First-principles data

r²SCAN+rVV10 run on Cmce BaB2Se6(001) on Fd-3m Si(100) finished: work of separation = 0.810 J/m², shortest distance across = 2.30 Å, interface dipole = 0.248 eV
r²SCAN+rVV10 with HSE06 band edges run on low-BaSi2O5 (100)/cubic Li2Te (111) interface finished: valence offset (film less substrate) = -3.20 eV, conduction offset (film less substrate) = 0.557 eV